Computed values

compound & case & functional & summed spin population Σρ(Li) [electrons] & summed spin population Σρ(Si) [electrons] \\
\hline
Si-I & vacancy neighboring a lithium interstitial defect (V_Si–Li_i), charge +1, spin 1, about Cs symmetry & HSE06 hybrid DFT & 0.32 & 1.68 \\